First-principles data

* Cu<sub>2</sub>TlAlSe<sub>4</sub> (No. 42): r2SCAN meta-GGA volume 23.6 Å³/atom
* Y4Ag3Zn (P4/mmm): r2SCAN meta-GGA volume 23.5 Å³/atom
* Mn<sub>5</sub>Au (No. 65): optB86b-vdW (remark: doubtful: it includes the strain energy of another functional's geometry) formation energy 0.29 eV/atom
* ordered Cd<sub>0.75</sub>Zn<sub>0.25</sub>S (No. 166): HSE06 hybrid DFT computed smallest direct gap 1.153 eV